Task: estimate the r2SCAN result for a Mo-for-La substitution in Cu2 La2 O5 (space group No. 55) (1/8 substitution) (remark: doubtful: the result may have an error that comes from the set-up or the analysis).
Answer: mean distance from the doped site to its 10 nearest neighbours 2.606 Å